First-principles data

Formula & Symmetry & Case & Theory & Remark & Result \\
\hline
wurtzite AlN with Sc on 16.7% of the cation sites & - & (0001) film at +3% biaxial strain, one quasi-random Al40Sc8N48 cell, uniform polarization reversal through the layered hexagonal structure & PBEsol & the same calculation in r2SCAN+rVV10 missed its lab check; real films switch at far lower fields & intrinsic switching field from the maximum slope of the energy path, forward 13.1 MV/cm; homogeneous-switching coercive field from the path's steepest slope, backward 13.0 MV/cm \\
surface reaction CHCCHCCCHCHO_ads → CHCCHCCCHCO_ads + H_ads on single-crystal Ru(10-11) & - & - & harmonic transition-state theory on RPBE//rev-vdW-DF2 & - & 200 °C forward rate constant, log10(k/s⁻¹) 12.5; 300 °C forward rate constant, log10(k/s⁻¹) 12.6; 400 °C forward rate constant, log10(k/s⁻¹) 12.6; log10 of the reverse rate constant in s⁻¹ at 300 °C, per site at unit coverages 7.0; log10 of the fraction of gas-phase collisions with the surface that lead to reaction at 300 °C 0.0 \\
W & Im-3m & Ag on W's site next to a vacancy of W, in the lowest form on its migration path & PBEsol & this method missed its lab check & trace of the relaxation volume tensor -5.2 Å^3 \\
monoclinic hafnium dioxide & #14 & ruthenium in an interstitial position, spin magnetic moments of 1 and 2 μB in charge states +3 and +2, respectively & r2SCAN + one-dimensional multiphonon theory with HSE06 coupling & a lower electronic state was found; the spin is unsure; the host also self-traps holes; the repulsion is overstated; depends on where the coupling is taken; such values missed their lab check badly, and real capture can be far faster & direct MPE hole capture cross section at room temperature (initial charge +2) 4.9e-20 cm² \\
the reaction CHCO* → CHC* + O* on Rh(111) precovered with 6.0 CH3C per nm² & - & 1.01 nm² cell & rev-vdW-DF2 & this method missed its lab check on clean surfaces' barriers & forward barrier E$_{a}$,fwd, referenced to the adsorbed reactant 2.39 eV; reverse barrier height, E$_{b}$,rev, from products at infinite separation on the surface 1.45 eV; change in transition-state energy from the clean surface, with both energies relative to the gas 0.55 eV \\
aluminium nitride & - & hafnium diffusing interstitially, path: the lowest for long-range travel within one plane, charge +2 & r2SCAN & a rival form or path lies close; not checked against measurements & E$_{m}$(ΔV/V$_{0}$ = -1.5%, hydrostatic strain) 2.569 eV; E$_{m}$(ΔV/V$_{0}$ = +1.5%, hydrostatic strain) 2.576 eV; activation energy for migration under -2% biaxial strain in the (001) plane 2.729 eV; activation energy for migration under +2% biaxial strain in the (001) plane 2.401 eV; E$_{m}$ under [100] uniaxial stress at -1% strain (most favourable orientation) 2.530 eV; E$_{m}$ under [100] uniaxial stress at +1% strain (most favourable orientation) 2.494 eV \\
an isolated pair of neutral Ti and Cs atoms & - & lowest electronic state found, relative to the separate atoms & scalar-relativistic r2SCAN & not checked against measurements; r2SCAN's free Ti atom has a configuration that isn't the lowest in CCSD(T) & interatomic potential energy U(r) at r = 1.6 Å 18.93 eV; interatomic potential energy U(r) at r = 1.8 Å 8.747 eV; interatomic potential energy U(r) at r = 2 Å 3.861 eV; interatomic potential energy U(r) at r = 2.2 Å 1.590 eV; interatomic potential energy U(r) at r = 2.4 Å 0.543 eV; interatomic potential energy U(r) at r = 2.6 Å 0.006 eV \\
C$_{2}$H$_{6}$/Ni(111) & - & - & rev-vdW-DF2 & - & adsorption zero-point energy difference, adsorbed minus free state 0 eV; sum of net atomic Bader charges over the adsorbate -0.02 e; ΔΦ upon adsorption (1 adsorbate per 0.85 nm²) -0.27 eV; maximum harmonic vibrational wavenumber of the adsorbate 3009 1/cm \\
TlSr2CaCu2O7 & P4/mmm & r2SCAN structure & r2SCAN & - & ρ₀λ product along a (constant mean free path approximation) 26.2 ×10⁻¹⁶ Ω m²; c-axis ρ₀λ figure of merit in the constant-mean-free-path approximation 408 ×10⁻¹⁶ Ω m²; ρ$_{0λ}$ from the directionally averaged conductivity in the constant-mean-free-path approximation 38.0 ×10⁻¹⁶ Ω m² \\
rutile germanium oxide & #136 & yttrium replacing germanium, q = -1, w/o free-carrier scattering, directional avg. & PBEsol (partly with r2SCAN force constants) + T-matrix and Boltzmann transport & the same calculation in r2SCAN missed its lab check on dopants that give free carriers; the defect's scattering is probably a little low; rough, as an atom is too loosely held to be harmonic & defect concentration for a 10% reduction in lattice thermal conductivity at room temperature 3.3e+19 cm⁻³; defect concentration for a 50% reduction in lattice thermal conductivity at room temperature 4.9e+20 cm⁻³ \\
a-InGaZnO$_{4}$ (low density, 5.53 g/cc) & - & Ga atom (neighbours O at 1.83, 1.87 and 1.88 Å; H at 1.66 Å; nearest metal Ga at 2.95 Å; 1.66 Å from the defect) at an O vacancy holding one H (charge 0; as H on metal; the missing O was bonded to 1 In, 1 Ga and 2 Zn; nearest metals Ga at 1.9 Å, Zn at 2.0 Å, In at 2.2 Å, Zn at 2.7 Å and Ga at 3.5 Å) & LAK on r2SCAN geometries & not checked against measurements; a learned potential made the glass; it may ionize in a larger cell; the isotropic part lacks core polarization; this form is never the stable one in HSE06 & A$_{iso}$(⁶⁹Ga) 120 MHz; principal value of A(⁶⁹Ga) with the smallest magnitude 114 MHz; ⁶⁹Ga hyperfine principal value (intermediate in magnitude) 115 MHz; largest-magnitude principal value of the ⁶⁹Ga hyperfine tensor 132 MHz \\
initially bare RuO$_{2}$(110), after replacing 7.7 O per nm² by 2 Cl each & - & reaction O(surface) + Cl2(g) → 2 Cl(surface) + 1/2 O2(g), lateral cell area of 1.18 nm² & RPBE//r2SCAN+rVV10 & not checked against measurements; a rebuilt layer, which a real surface needn't reach; its electronic state is in doubt & coverage-averaged reaction energy, 0 → this coverage 0.13 eV \\
the reaction Ni(acac)2* → Ni(acac)* + acac* on Ni/Si-terminated NiSi(111) precovered with 1.3 acac per nm² & - & 1.54 nm² cell, acac: acetylacetonate & r2SCAN+rVV10//rev-vdW-DF2 & the same calculation in rev-vdW-DF2 missed its lab check on clean surfaces' barriers; the saddle has no imaginary mode on a rigid slab; DFT didn't follow the whole path & forward barrier E$_{a}$,fwd, referenced to the adsorbed reactant 0.24 eV; TS energy vs. gas-phase reactant -1.70 eV \\
isolated neutral Li–S atom pair & - & lowest state found, impact parameter b = 0, vs. E$_{cm}$ & scalar-relativistic PBE0 & not checked against measurements & turning-point distance for a collision energy of 1000 eV 0.2217 Å; turning-point distance for a collision energy of 3000 eV 0.1157 Å \\
zinc(II) oxide & - & nitrogen in an interstitial position, charge state 0, Cs symmetry & HSE06 at r2SCAN's lattice & - & length of the defect's N-O bond 1.352 Å \\
MnP-type IrSi(100), Si termination, smooth bare surface & - & terminated with the top layer 0.76 Å above the next ((Si)) layer, (1×1) surface cell & PBEsol + Boltzmann transport & the same calculation in r2SCAN missed its lab check on pure metals & fraction of drift momentum lost in surface scattering, 1 - p (0 if specular) 0.695; current-direction-averaged slope of film resistivity versus inverse thickness per surface, thick-film limit 14.96 μΩ cm nm; surface-scattering contribution to the resistivity–thickness product per surface, thick-film limit, current along [010] 1.60 μΩ cm nm; surface-scattering contribution to the resistivity–thickness product per surface, thick-film limit, current along [001] 28.48 μΩ cm nm; unrelaxed 1 − p, with p the Fuchs specularity parameter (0 for specular reflection) 0.755; Δρ·d per surface, thick-film limit, p = 0 21.52 μΩ cm nm \\